Calculated properties

Calculations on ZrZn11Al (C2/m) with r2SCAN yield a CIE L* of 83, a CIELAB red-green coordinate a* of 0.00, a CIELAB yellow-blue coordinate b* of -4 and a chroma in the CIE L*a*b* colour space of 4.
Calculations on Ba3Bi2Sn9 (Immm) with r2SCAN yield a CIE L* of 84, a CIELAB red-green coordinate a* of 0.00, a CIELAB yellow-blue coordinate b* of -1 and a chroma in the CIE L*a*b* colour space of 1.